crystal; system; functional; remark; total IAO charge on the outer water molecules [e]
[Zr(C2H4NO2)2(OH)2(H2O)2] in aqueous solution; "dodecahedral, singlet, ligand bound by 2 amine N and 2 carboxyl O; ligand, in any protonation state: glycinate"; ωB97M-V/SMD//B3LYP-D4 with 12 explicit outer waters; -; -0.11
[TiO(C7H3NO4)(H2O)3] in aqueous solution; "pentagonal bipyramidal, singlet, ligand bound by 2 carboxyl O and 1 ring N; ligand, in any protonation state: dipicolinate"; ωB97M-V/SMD//B3LYP-D4 with 12 explicit outer waters; -; 0.05
monoanion [NbCl6]⁻ in water solution; singlet octahedral complex; ωB97M-V/SMD//B3LYP-D4 with 12 explicit outer waters; -; -0.07
aqueous [Si(C4H4O6)(OH)3]⁻; "trigonal bipyramidal, singlet, ligand bound by 1 alcohol O and 1 carboxyl O, protonated at alcohol O and carboxyl O; ligand, in any protonation state: L-tartrate"; ωB97M-V/SMD//B3LYP-D4 with 12 explicit outer waters; -; -0.03
[Ga(H2PO2)(H2O)5]2+ in water; "octahedral, singlet, ligand bound by 1 O; ligand, in any protonation state: hypophosphite"; ωB97M-V/SMD//B3LYP-D4 with 12 explicit outer waters; -; 0.68
[In(C4H3O4)(OH)(H2O)4]⁺(aq); "octahedral, singlet, ligand bound by 1 carboxyl O, protonated at carboxyl O; ligand, in any protonation state: maleate"; ωB97M-V/SMD//B3LYP-D4 with 12 explicit outer waters; -; 0.37
[Co(H2PO4)(H2O)5]2+ in water; "octahedral, singlet, ligand bound by 1 phosphoryl O, protonated at phosphoryl O ×2; ligand, in any protonation state: phosphate"; ωB97M-V/SMD//B3LYP-D4 with 12 explicit outer waters; a structure keeps a stray imaginary mode; 0.88
[Ni(SO4)2(H2O)4]²⁻ dissolved in water; "octahedral, triplet, ligand bound by 2 sulfuryl O; ligand, in any protonation state: sulfate"; ωB97M-V/SMD//B3LYP-D4 with 12 explicit outer waters; a structure keeps a stray imaginary mode; -0.36
[GaCl(OH)(H2O)4]⁺(aq); singlet octahedral complex; ωB97M-V/SMD//B3LYP-D4 with 12 explicit outer waters; -; 0.43
aqueous [MoCl(OH)3(H2O)2]; octahedral, triplet; ωB97M-V/SMD//B3LYP-D4 with 12 explicit outer waters; -; 0.07
[CoF3(H2O)3] in aqueous solution; singlet octahedral complex; ωB97M-V/SMD//B3LYP-D4 with 12 explicit outer waters; -; 0.21
[Cu(C2H6O7P2)(H2O)3] in aqueous solution; "square pyramidal, doublet, ligand bound by 2 phosphoryl O, protonated at alcohol O and phosphoryl O ×2; ligand, in any protonation state: 1-hydroxyethane-1,1-diphosphonate"; ωB97M-V/SMD//B3LYP-D4 with 12 explicit outer waters; -; 0.12
[Co(HPO4)(H2O)5]⁺(aq); "octahedral, singlet, ligand bound by 1 phosphoryl O, protonated at phosphoryl O; ligand, in any protonation state: phosphate"; ωB97M-V/SMD//B3LYP-D4 with 12 explicit outer waters; -; 0.55
[Ni(C6H4N3)(H2O)5]⁺(aq); "octahedral, triplet, ligand bound by 1 ring N; ligand, in any protonation state: benzotriazole"; ωB97M-V/SMD//B3LYP-D4 with 12 explicit outer waters; -; 0.27
aqueous [Ru(C2H4N4)(H2O)5]³⁺; "octahedral, doublet, ligand bound by 1 ring N, protonated at ring N; ligand, in any protonation state: 3-amino-1,2,4-triazole"; ωB97M-V/SMD//B3LYP-D4 with 12 explicit outer waters; -; 0.87
[Sn(C2H6O7P2)(H2O)2] in aqueous solution; "seesaw, singlet, ligand bound by 2 phosphoryl O, protonated at alcohol O and phosphoryl O ×2; ligand, in any protonation state: 1-hydroxyethane-1,1-diphosphonate"; ωB97M-V/SMD//B3LYP-D4 with 12 explicit outer waters; -; 0.04
[VOCl(OH)(H2O)3]⁺(aq); singlet octahedral complex; ωB97M-V/SMD//B3LYP-D4 with 12 explicit outer waters; -; 0.52
[Pd(C6H5N3)(H2O)3]2+ in water; "square planar, singlet, ligand bound by 1 ring N, protonated at ring N; ligand, in any protonation state: benzotriazole"; ωB97M-V/SMD//B3LYP-D4 with 12 explicit outer waters; -; 0.58
Ru(C2H8N2)(H2O)4³⁺ (aq); "octahedral, doublet, ligand bound by 2 amine N; ligand, in any protonation state: ethylenediamine"; ωB97M-V/SMD//B3LYP-D4 with 12 explicit outer waters; -; 0.75
[MoF(OH)(H2O)4]⁺(aq); geometry: octahedral, multiplicity: 4; ωB97M-V/SMD//B3LYP-D4 with 12 explicit outer waters; -; 0.41